Simulation summary

crystal & symmetry & case & functional & remark & result \\
\hline
pristine (001) facet of m-HfO$_{2}$ & - & N atom (in C4H13N2Si; bonded to 2 C and Si) of reacted SiH(NMe2)3 (split into C4H13N2Si (on Hf and O) and C2H6N (on Hf)), at a coverage of 0.95/nm² & r²SCAN on r²SCAN+rVV10 geometries & the surface is metastable, as it has a lower form; other products may be lower & Bader charge on N in the ground state -1.57 e; atoms-in-molecules (AIM) charge on N with the core vacancy present and its charge counted -1.34 e; Bader electrons gained by the adsorbate upon core-hole creation (overestimates the charge transfer) 0.18 \\
WSe$_{2}$ & - & tungsten recoil atom, 2H polytype (6 Se neighbours), 150-atom box at 0 K on the r2SCAN+rVV10 lattice, knock-on aimed ~3° off one bond and away from its partner, 42° from head-on at a bonded neighbour, 47° from the c axis, clearing the Se atom 3.9 Å ahead by 1.4 Å, single 24.8 eV knock-on run & HSE06 on r²SCAN geometries & not checked against measurements & trajectory's peak potential energy above that of the defect-free crystal 20.96 eV \\
CoYGe$_{2}$ & Cmcm & - & PBEsol & not checked against measurements & Sharvin conductance per unit area through the (001) plane 0.710 ×10¹⁵ S/m²; Sharvin conductance per unit area through the (100) plane 0.613 ×10¹⁵ S/m²; Sharvin conductance per unit area through the (010) plane 0.317 ×10¹⁵ S/m²; Sharvin conductance per unit area through the (110) plane 0.602 ×10¹⁵ S/m²; Sharvin conductance per unit area through the (101) plane 0.676 ×10¹⁵ S/m²; Sharvin conductance per unit area through the (011) plane 0.696 ×10¹⁵ S/m² \\
bare Si$_{0.25}$Ge$_{0.75}$(001)-2×1 & - & band of the Si-Si stretch of SiH2 bonded to C and Si (mixed with the motion of the slab's own bonds; one mode per cell) at the reacting site after the step SiH3CH3(g) → SiH2CH3* + H* (at the two atoms of one dimer (bare Si and bare Si)), slab model with a cell area of 2.5 nm² & rev-vdW-DF2 & the product may have lower forms & harmonic vibrational wavenumber ν̃ 448 cm^-1 \\
a-In-W-O (In:W = 5:1) containing an H_i defect & - & sample #5, 165 atoms & HSE06 + transition-state theory with r²SCAN prefactors & a learned potential made the glass; the activation energy is too high, to judge by measurements on In-Ga-Zn oxides & log10(D [cm²/s]) (q = +1, T = 100 °C) -15.4; log10(D [cm²/s]) (q = +1, T = 200 °C) -12.5; log10(D [cm²/s]) (q = +1, T = 300 °C) -10.6; log10(D [cm²/s]) (q = +1, T = 400 °C) -9.3 \\
A-type La$_{2}$O$_{3}$ & - & vacancy–zirconium defect pair (V$_{O}$–Zr$_{La}$), charge 0, spin 1/2, on the O site with 4 La at a mean 2.39 Å, about Cs symmetry, nucleus: La with 6 O at 2.37 to 2.78 Å, 3.51 Å from the atom with the most spin, mean of 2 alike & r²SCAN on HSE06 geometries & hardly checked against measurements for such a metal; this charge is never the stable one; the orbital term is left out, and may be large; the isotropic part lacks core polarization & A$_{iso}$(¹³⁹La) 47.1 MHz; b(¹³⁹La) (A∥ = a$_{iso}$ + 2b) -5.65 MHz \\
ZrCl$_{4}$ on GaAs(110) where each outermost Ga holds one OH and each outermost As holds one H & - & molecular adsorbate, areal density 0.74 nm⁻² & RPBE-D3//r²SCAN+rVV10 & not checked against measurements; the surface is metastable, as it has a lower form; at best metastable, as a reacted form is lower in r2SCAN+rVV10 & adsorption energy, negative when adsorption is favourable -1.34 eV \\
monoclinic ZrO2 & P21/c & Te on O's site, charge +1, spin 1/2, on the O site with 3 Zr at a mean 2.09 Å, about C1 symmetry, nucleus: O with 3 Zr at 2.05 to 2.31 Å, 2.64 Å from the atom with the most spin & HSE06 & this charge is never the stable one & Fermi contact hyperfine coupling a$_{iso}$ of ¹⁷O -21.1 MHz; axial component of the ¹⁷O hyperfine tensor, (A∥ − A$_{iso}$)/2 -14.8 MHz; ¹⁷O NQCC -0.62 MHz; η 0.40; spin density integrated over the atom's Voronoi cell 0.094 electrons; PAW-sphere s spin population of the atom 0.003 electrons \\
amorphous SiO$_{2}$ slab bearing 4.1 OH per square nanometer of surface & - & band of the Si-O stretch of OH bonded to Hf and Si (one mode per cell) at the reacting site before the step (O)2HfCl2* + H2O → (O)2HfCl(OH)* + HCl (earlier: HfCl4 binds at O-H and loses Cl as HCl, then the grafted group loses Cl as HCl to another O-H), slab model with a cell area of 1.5 nm² & PBEsol & such values missed their lab check in r2SCAN+rVV10; one small patch, and a learned potential made the glass & harmonic vibrational wavenumber ν̃ 794 cm^-1 \\
H-terminated Ge(111) (one H per surface Ge atom) & - & etch step (*Ge)GeH3 → *GeH + GeH2(g) (GeH2 leaving; once the site has reacted with 2 H2), lateral cell size: 1.25 nm² & RPBE//r²SCAN+rVV10 & r2SCAN+rVV10 missed its lab check on barriers; a lower path may exist; the saddle covers only part of the step & activation energy 1.36 eV; maximum energy increase from any state to any later state along the reaction path, counting desorption 1.36 eV \\
C dangling bond (backed by three C, a C on a Si site of the top layer) with As in place of the C near the interface of SiO2 on the polar faces of 4H-SiC (model 4) & - & 1.1 Å deep in 4H-SiC, interface 1, Si-face (0001) 4H-SiC/SiO$_{2}$ & HSE06 & one site in one model & total spin moment in charge state -2 0.00 μB; shortest bond length of the As atom, to C, charge state -2 2.026 Å; IAO charge on the arsenic atom (q = -2) 0.12 e \\
dissociation of adsorbed cyclo[CH(SiH$_{2}$)CHCHCHCH] into adsorbed Cp and SiH$_{2}$ on the Si-terminated HfSi(210) surface (lattice parameters b < c < a) & - & - & rev-vdW-DF2 & - & silicon-carbon distance in the activated complex (bond being broken) 2.73 Å; modulus of the imaginary harmonic frequency of the transition structure on a rigid slab 81 cm^-1; net charge on the adsorbate at the saddle point (Bader partitioning) -0.81 e; change in forward activation energy on including zero-point energy 0.00 eV \\
wurtzite ZnO & P6$_{3}$mc & vacancy–sulfur defect pair (V$_{Zn}$–S$_{O}$), charge -1, spin 1/2, about Cs symmetry, nucleus: O with 3 Zn at 1.90 Å, 2.99 Å from the atom with the most spin & r²SCAN on HSE06 geometries & this charge is never the stable one; in a test radical the isotropic part was over 25% off the all-electron value & Fermi contact hyperfine coupling a$_{iso}$ of ¹⁷O -22.8 MHz; axial component of the ¹⁷O hyperfine tensor, (A∥ − A$_{iso}$)/2 -17.8 MHz \\
GaP & F-43m & in shear on (111) along [11-2], other stresses relaxed & r2SCAN & - & ε$_{⊥}$ (normal to the slip plane) at shear strain γ = 21% 0.1 %; ε$_{⊥}$ (normal to the slip plane) at shear strain γ = 24.5% 0.0 %; ε$_{⊥}$ (normal to the slip plane) at shear strain γ = 28% -0.2 %; ε$_{⊥}$ (normal to the slip plane) at shear strain γ = 31.5% -0.4 %; ε$_{⊥}$ (normal to the slip plane) at shear strain γ = 35% -0.8 %; ε$_{⊥}$ (normal to the slip plane) at shear strain γ = 38.5% -1.2 % \\
splitting of the silicon–hydrogen bond of SiH(SiH$_{3}$)(OH)–H (a cluster mimicking silicon) by HF dissolved in water & - & associative attack at 1 molar etchant, with 3 more water molecules included explicitly & B3LYP-D4/C-PCM & this method missed its lab check & increase in Gibbs energy at 25 °C across the pair of points setting the barrier in ωB97M-V 73.7 kJ/mol \\
reaction SiF$_{3}$(SiH$_{2}$CH$_{3}$) + H$_{2}$O → SiH$_{3}$(CH$_{3}$) + SiF$_{3}$(OH) in aqueous solution & - & 1 M in pure H2O, no dissociation, no explicit solvent waters & ωB97M-V/SMD//B3LYP-D4 & checked against only a few measurements & reaction Gibbs energy Δ$_{r}$G at 25 °C -118.2 kJ/mol; E$_{el}$(products) − E$_{el}$(reactants) -101.2 kJ/mol \\
rutile TiO$_{2}$ & - & chromium substitutional on titanium, charge +1, spin 1/2, about C1 symmetry, nucleus: O with 1 Cr at 1.84 Å and 2 Ti at 2.00 to 2.07 Å, 1.84 Å from the atom with the most spin & PBEsol on HSE06 geometries & - & Fermi contact hyperfine coupling a$_{iso}$ of ¹⁷O 2.97 MHz; axial component of the ¹⁷O hyperfine tensor, (A∥ − A$_{iso}$)/2 -8.00 MHz; ¹⁷O NQCC -2.59 MHz; spin density integrated over the atom's Voronoi cell 0.014 electrons \\
InAs & F-43m & (111) cleavage, interlayer spacing 2.65 Å at the cut, In termination on one face and As on the other & r2SCAN & - & maximum local magnetic moment at a rigid opening of 1.9 Å 0.20 μB; maximum local magnetic moment at a rigid opening of 2.6 Å 0.26 μB; maximum local magnetic moment at a rigid opening of 3.6 Å 0.28 μB \\
single Cd atom on S-deficient freestanding monolayer 1T-HfS$_{2}$, one S atom removed from the top surface & - & - & rev-vdW-DF2 on r²SCAN+rVV10 geometries & not checked against measurements & energy barrier for penetration through the sheet from above, measured from the landing site 3.59 eV; ΔE‡ for upward passage through the sheet, relative to the landing site on the lower face 2.78 eV \\
gas-phase dissociative electron attachment e⁻ + PhPO3H2 → C6H6O2P⁻ (SMILES O=[P](O)c1ccccc1) + OH & - & parent molecule: phenylphosphonic acid & CCSD(T)//ωB97X-D3(BJ) & not checked against measurements & thermodynamic threshold (T = 0 K) 2.94 eV \\
the gas-phase oxidative addition RhCl(PF3) + GeH4 → RhH(GeH3)Cl(PF3) & - & - & PBE0-D3(BJ)//ωB97X-D3(BJ) & the same calculation in ωB97M-V missed its lab check on transition metals' reaction enthalpies & molar reaction enthalpy Δ$_{r}$H at T = 298 K -175.4 kJ/mol \\
Hf at the Mo/TiN coincidence phase boundary, (110) plane of Mo against the Ti-terminated (111) plane of TiN & - & Γ = 1/0.98 atoms/nm², 14:13 interface supercell, twisted by 0.8°, TiN lattice strained 0.2% and -2.7% & PBEsol & the same calculation in r2SCAN missed its lab check; an idealized interface, with no sites tried inside the TiN & solute-induced change in the work of separation per solute atom in the Rice-Wang model, solute on the Mo side after fracture (negative = embrittling) -0.87 eV \\
reaction Mo(CH2CHCH2)Cp(CO)2* + O* → Mo(CH2CHCH2)Cp(CO)* + CO2* on Mo(110) precovered with 9.1 O per nm² & - & periodic surface cell of 1.75 square nanometres & harmonic transition-state theory on rev-vdW-DF2 & this method missed its lab check on clean surfaces' barriers; the barrier may be too high, as the path starts above the reactants' lowest state; a lower path, on which other bonds change too, may exist; no saddle, and the path may rise further; may be too fast, as any rise to the separated fragments isn't counted & log₁₀(k$_{1}$/s⁻¹), forward step, per site with θ = 1 for each adsorbed reactant, T = 200 °C -6.2; log₁₀(k$_{1}$/s⁻¹), forward step, per site with θ = 1 for each adsorbed reactant, T = 300 °C -2.8; log₁₀(k$_{1}$/s⁻¹), forward step, per site with θ = 1 for each adsorbed reactant, T = 400 °C -0.4 \\
protonolysis reaction SiH$_{2}$Cl$_{2}$(g) + CH$_{3}$C(O)OH(g) → SiH$_{2}$ClOC(CH$_{3}$)(O)(g) + HCl(g) & - & - & ωB97X-D3(BJ) & - & ΔS‡ (298 K, 1 bar, singlet path, vs. separated reactants) -176.6 J/(mol K); ZPE contribution to ΔH‡ relative to the separated reactants on the singlet surface 4.9 kJ/mol \\
distorted, bare (100) slab of cubic TaN & - & N atom (bonded to 2 C and Ta; one of 3 alike) of intact adsorbed Ta(NMe2)5, at a coverage of 0.65/nm² & r²SCAN on r²SCAN+rVV10 geometries & the thin slab distorts; the surface is metastable, as it has a lower form; partly dissociated, with a bond stretched by over 18% & Bader charge on N in the ground state -1.25 e; initial-state N 1s CLS range over like atoms (max − min) 0.12 eV \\
amorphous In-Zn oxide (In:Zn = 1:5) & - & O atom (neighbours Zn at 1.92 Å (which has 4 O), Zn at 2.01 Å (4 O), Zn at 2.03 Å (4 O), Zn at 2.18 Å (5 O)), defect-free, quenched sample 5, 1 eV broadening, energy scale calibrated to ZnO's measured peak & r²SCAN with a full core hole & not checked against measurements; a learned potential made the glass & cross section at the 1st of 4 maxima in the O K-edge NEXAFS spectrum 0.98 Mb; X-ray absorption cross-section σ at the 2nd of 4 O K-edge peaks 0.85 Mb; oxygen K-edge X-ray absorption cross section at peak 3 of 4 0.51 Mb; O K-edge XAS intensity at the top of peak 4 of 4 (as a cross section) 0.50 Mb \\
an extra Y atom in amorphous LaAlO3 & - & charge +3, Fermi level at mid-gap, mean over cells' lowest sites & r²SCAN+rVV10 on r²SCAN geometries & not checked against measurements; a learned potential made the glass & solution energy referenced to bulk Y -4.53 eV; insertion energy relative to an isolated Y atom -8.87 eV \\
Rh(Me-amd)(CO)2 adsorbed on Rh(111) precovered with 7.6 CO per nm² & - & 1.57 nm² cell, Me-amd: N,N'-dimethylacetamidinate & r²SCAN+rVV10//rev-vdW-DF2 & the same calculation in rev-vdW-DF2 missed its lab check on clean surfaces; a ligand is bound by another atom than usual; the slab's lower magnetic state isn't used & adsorption energy penalty vs. the clean surface (positive = weaker binding) 0.70 eV \\
β-Si$_{3}$N$_{4}$(0001) surface with 6.0 NH$_{2}$/nm² and 6.0 NH/nm² & - & reaction N-H* + AlH3(NMe3) → N-AlH2(NMe3)* + H2 (first ligand exchange), computational cell spanning 1.50 nm^2 & r²SCAN+rVV10 & - & vacuum-referenced highest occupied level of the unreacted slab -4.24 eV; pre-reaction slab LUMO (vs. vacuum) -0.54 eV; outward dipole moment of the cell at the transition state relative to the unreacted surface 0.12 e Å \\
free-standing (110) film of 10 cation layers cut from zinc blende (F-43m) GaN & - & 2×2 slab with H$_{2}$O adsorbed on both sides, 6 per 57 Å² on each, indexed to a 4.5 × 4.5 × 4.5 Å cell & r²SCAN+rVV10 & the same calculation in HSE06 missed its lab check; some molecules are loosely bound and turn easily; sensitive to the arrangement of H; the k-mesh can miss a band edge & bulk-referenced ionization potential (average of the two surfaces) 5.20 eV \\
the reaction HI* + O* → OH* + I* on Co/Si-terminated CoSi2(110) & - & - & harmonic transition-state theory on RPBE//rev-vdW-DF2 & a lower minimum lies just before the saddle & log₁₀(k$_{1}$/s⁻¹), forward step, per site with θ = 1 for each adsorbed reactant, T = 200 °C 12.1; log₁₀(k$_{1}$/s⁻¹), forward step, per site with θ = 1 for each adsorbed reactant, T = 300 °C 12.0; log₁₀(k$_{1}$/s⁻¹), forward step, per site with θ = 1 for each adsorbed reactant, T = 400 °C 11.9 \\
gas-phase abstraction Ni(Me-amd)2 + H → Ni(CH3NC(CH3)NCH2)(Me-amd) + H2 & - & Me-amd: N,N'-dimethylacetamidinate & ωB97M-V//ωB97X-D3(BJ) & this method missed its lab check on activation energies; spin-contaminated & activation enthalpy at 298 K relative to the separated reactants on the doublet surface -2.4 kJ/mol \\